First-principles data

According to rev-vdW-DF2, triclinic Hf3 Pt1 Se8 (space group P1) has a theoretical E_gap of 0.22 eV. According to r²SCAN, trigonal C4 Nb6 Ta1 W1 (space group P3m1) (+0.5% biaxial strain in the (0001) plane) has a theoretical E_gap of 0.00 eV.